ZrSiO4 in I41/amd, La on Zr's site next to interstitial H, charge -1, spin 1/2, about C1 symmetry, nucleus: O with 1 Si at 1.60 Å and 2 Zr at 2.15 to 2.20 Å, 2.15 Å from the atom with the most spin by hybrid DFT (HSE06) (remark: this charge is never the stable one; the sign means little, as η is near 1) => nuclear quadrupole coupling constant of ¹⁷O -2.73 MHz, quadrupole asymmetry parameter 0.96
β-Si$_{3}$N$_{4}$(10$\bar{1}$0) functionalized with NH$_{2}$ at 4.5/nm² and NH at 4.5/nm², band of the rock of NH2 bonded to Si (one mode per cell) at the reacting site after the step N-H* + SiMe3(NMe2) → N-SiMe3* + HNMe2, cell area 1.3 nm² by DFT-PBEsol (remark: not checked against measurements; the product may have lower forms; rough, from few k-points) => I$_{IR}$ per cell (in-plane, x + y) 220 km/mol
initially bare ZrN(100), after adsorbing 1.2 I per nm², reaction HI(g) → I(surface) + 1/2 H2(g), 0.84 nm² cell by RPBE//r²SCAN+rVV10 (remark: not checked against measurements) => ΔE$_{r}$ averaged over coverage from 0 to this value -2.12 eV
cubic diamond (C), substitutional Li atom (LiC), charge -2, spin 1/2, about C3v symmetry, nucleus: C with 4 C at 1.53 to 1.55 Å, 5.19 Å from the atom with the most spin, mean of 3 alike by DD-PBE0 on HSE06 geometries => ¹³C Fermi contact term a 7.35 MHz, b(¹³C) (where A∥ = a + 2b) 1.13 MHz, Voronoi atomic spin population ρ 0.008 electrons
AlI3 adsorbed on Al-terminated γ-TiAl(110) precovered with 17.5 Al per nm², 1.37 nm² cell by rev-vdW-DF2 => shortest adsorbate-surface Al-Al bond length 2.53 Å, minimum adsorbate–surface I–Al distance 2.74 Å, r$_{max}$(Al–I), adsorbate-internal bonds 2.73 Å
beta-SiC, Mo dopant on a Si site (MoSi), 3C polytype, charge +1, spin 1/2, about D2d symmetry, nucleus: Mo with 4 C at 1.98 Å, part of the defect and with the most spin by PBEsol on HSE06 geometries => Voronoi atomic spin population ρ 0.700 electrons
cubic Mo in Im$\bar{3}$m, H-P pair (interstitial H and P on Mo's site), supercell of 108 sites, pair distance 2.91 Å, 2 shared host neighbours, H with 4 neighbouring Mo by DFT (r2SCAN) => relaxation volume difference ΔΩ$_{rel}$ (pair minus sum of isolated defects) 0.2 Å3, largest displacement among the host lattice atoms 0.09 Å, QTAIM atomic charge q(H) -0.53 e, shortest hydrogen-molybdenum distance 1.83 Å, QTAIM atomic charge q(P) -1.00 e, shortest phosphorus-molybdenum distance 2.66 Å
ZB GaAs, complex of the H interstitial and an O dopant on an As site (H$_\text{i}$–O$_\text{As}$), spin state with total moment 1 μB for defect charge +1 and 0 μB for defect charge 0, metastable form of the defect at charge 0 by hybrid DFT (HSE06) (remark: one charge is never the lowest (negative U); it has rearranged away from the named sites; from an extrapolated curve; such values missed their lab check) => relaxation energy in charge state +1, from the equilibrium geometry of charge state 0 0.89 eV
GeSe with an amorphous structure, reaction Ge-Se + HCl → Ge-Cl + H-Se of one molecule with one Ge-Se bond, for cleavage of one 2.55 Å bond selected for a low transition-state energy, where the attacked Ge has 2 Se neighbors and the departing Se has 2 Ge neighbors, with an Ge–Se–Ge angle of 107° by r²SCAN on r²SCAN+rVV10 geometries (remark: the same calculation in r2SCAN+rVV10 missed its lab check on reaction energies; a learned potential made the glass; the attacked bond doesn't fully break) => Δ$_{r}$E relative to the infinitely separated molecule and glass, negative if exoergic 0.35 eV
reaction Zr(MeCp)2(CH3)* → Zr(MeCp)2* + CH3* on Si-terminated ZrSi2(021) (axes c < a < b) by r²SCAN+rVV10//rev-vdW-DF2 (remark: this method puts whole depositions too far uphill) => reaction energy with each species adsorbed separately -1.22 eV
w-AlN, complex of a Zr dopant on an Al site and a B dopant on an Al site (ZrAl–BAl), charge 0, spin 1/2, about C1 symmetry, nucleus: Al with 4 N at 1.87 to 1.91 Å, 3.03 Å from the atom with the most spin by PBEsol on HSE06 geometries (remark: the isotropic part lacks core polarization) => isotropic ²⁷Al HFCC 48.6 MHz, ²⁷Al dipolar hyperfine coupling b (A$_{∥}$ = a$_{iso}$ + 2b) 0.29 MHz
antipolar o-Hf$_{0.75}$Zr$_{0.25}$O$_{2}$ (Pbca) with 12.5% Sc cation substitution compensated by 3.12% vacancies on the O sublattice, σ = 0, single SQS configuration, Hf$_{21}$Zr$_{7}$Sc$_{4}$O$_{62}$ by r²SCAN+rVV10 => Bader charge of Sc (average) 2.12 e, Bader charge of Hf (average) 2.72 e, Bader charge of Zr (average) 2.68 e, Bader charge of O (average) -1.36 e